HSE06+SOC predicts that the AlAs1−xSbx (x = 0.875)–In0.625Ga0.375As0.625Sb0.375 heterointerface, strained to InAs (110) has a conduction-band edge of the second layer above that of the first layer of -1.077 eV, a valence-band edge of the first layer above that of the second layer of -0.154 eV, a theoretical Eg(first layer) of 1.487 eV and a theoretical Eg(second layer) of 0.256 eV.

r²SCAN+rVV10 predicts that Fm-3m Co2FeAl(110) on P4mm BaTiO3(110) (remark: this method failed a lab check: work of separation) has an interface separation energy of 1.19 J m⁻².